Computed values

compound, functional, result
three-coordinate oxygen vacancy neighboring scandium in ZrO2 at a relative chemical potential Δμ(O) of −4 eV, "VASP (PBEsol, Makov-Payne)", adiabatic detrapping energy of the first captured electron 0.700 eV; vertical trap depth of the first electron 1.59 eV; effective Hubbard U of the defect 0.490 eV; binding energy 0.801 eV
4-fold coordinated vacancy with a neighboring Sc atom in HfO2 at a relative chemical potential Δμ(O) of −1 eV, "VASP (PBEsol, Makov-Payne)", adiabatic detrapping energy of the first captured electron 1.47 eV; E_rel (first electron) 1.07 eV
four-coordinate vacancy with Sn and Sc neighbors in Y2O3 (Δμ(O) = −4 eV), "VASP (PBEsol, Makov-Payne)", adiabatic detrapping energy of the first captured electron 2.60 eV; vertical trap depth of the first electron 3.88 eV